## the gas-phase reaction TaF2Cl3 → TaF2Cl2 + Cl
CCSD(T)//PBE0-D3(BJ) results
bond dissociation enthalpy at 298 K: 387.0 kJ/mol

## gas-phase reaction GeH3(iPr) → GeH3 + iPr
PBE0-D3(BJ) results
bond dissociation enthalpy at 298 K: 285.0 kJ/mol
reaction entropy at 298 K and 1 bar: 177 J/(mol K)

## gas-phase reaction Cr(PF3)4 → Cr(PF3)3 + PF3
r2SCAN-D4//PBE0-D3(BJ) results
remark: this method missed its lab check; a ground state's spin is unsure
bond dissociation enthalpy at 298 K: 162.7 kJ/mol

## gas-phase reaction TiCp(NEtMe)3 → TiCp(NEtMe)2 + NEtMe
r2SCAN-D4//PBE0-D3(BJ) results
remark: not checked against measurements
bond dissociation enthalpy at 298 K: 273.0 kJ/mol

## gas-phase reaction Ti(SiCl3)(NMe2)3 → Ti(NMe2)3 + SiCl3
PBE0-D3(BJ) results
remark: not checked against measurements
bond dissociation enthalpy at 298 K: 280.4 kJ/mol
reaction entropy at 298 K and 1 bar: 193 J/(mol K)

## the gas-phase reaction SnCl3(hmds) → SnCl3 + hmds, hmds: bis(trimethylsilyl)amido
ωB97M-V//PBE0-D3(BJ) results
remark: not checked against measurements
bond dissociation enthalpy at 298 K: 330.4 kJ/mol
Gibbs energy of reaction at 298 K and 1 bar: 265 kJ/mol
Gibbs energy of reaction at 500 K and 1 bar: 220 kJ/mol
Gibbs energy of reaction at 700 K and 1 bar: 175 kJ/mol

## gas-phase reaction GaH2(nPr) → GaH2 + nPr
r2SCAN-D4//PBE0-D3(BJ) results
remark: not checked against measurements
bond dissociation enthalpy at 298 K: 274.4 kJ/mol

## gas-phase reaction TaO(NEt2)3 → TaO(NEt2)2 + NEt2
PBE0-D3(BJ) results
remark: not checked against measurements
bond dissociation enthalpy at 298 K: 370.0 kJ/mol
reaction entropy at 298 K and 1 bar: 217 J/(mol K)

## gas-phase reaction GeCl4(CO) → GeCl4 + CO
ωB97M(2)//PBE0-D3(BJ) results
remark: not checked against measurements; a ligand is only loosely held
bond dissociation enthalpy at 298 K: 1.6 kJ/mol

## gas-phase reaction ScCp2F → ScCp2 + F
PBE0-D3(BJ) results
remark: not checked against measurements
bond dissociation enthalpy at 298 K: 603.7 kJ/mol
reaction entropy at 298 K and 1 bar: 143 J/(mol K)

## the gas-phase reaction Sr(iPr-fmd)2 → Sr(iPr-fmd) + iPr-fmd, iPr-fmd: N,N'-diisopropylformamidinato
PBE0-D3(BJ) results
remark: not checked against measurements
bond dissociation enthalpy at 298 K: 404.7 kJ/mol
reaction entropy at 298 K and 1 bar: 203 J/(mol K)

## gas-phase reaction Ir(hfac)(C2H4)2 → Ir(C2H4)2 + hfac, hfac: hexafluoroacetylacetonato
PBE0-D3(BJ) results
remark: not checked against measurements
bond dissociation enthalpy at 298 K: 387.0 kJ/mol
reaction entropy at 298 K and 1 bar: 226 J/(mol K)